Simulation summary

As₂In₄NP (space group No. 1), ordered, space group Cm, 54% unlike pairs by AM05 -> mean atomic volume 24.4 Å3/atom
ordered Ge₂.₅Si₀.₅N₄ (space group No. 82) by DFT-PBEsol -> mean atomic volume 11.0 Å3/atom
CrOPdSe (space group No. 6) by SevenNet-0 (machine-learned potential) (remark: doubtful: it relaxed to a cell whose proportions differ from the given one's by over 8%) -> mean atomic volume 15.7 Å3/atom
Sc2InAlO6 (space group R3), at 4 GPa by DFT (r2SCAN) -> mean atomic volume 10.9 Å3/atom
β-lithium aluminide (space group No. 227), +1.5% (001) biaxial strain by revPBE -> mean atomic volume 16.6 Å3/atom
TaNb4P5 (space group P-6m2), -1% biaxial strain in the (0001) plane by DFT-PBEsol -> mean atomic volume 15.4 Å3/atom
RhAgCd2 (space group Fm-3m) by PET-OMat-S (machine-learned potential) -> mean atomic volume 18.0 Å3/atom
Au4InBi (space group P-6m2), at 8 GPa by MACE-MPA-0 (machine-learned potential) -> mean atomic volume 19.7 Å3/atom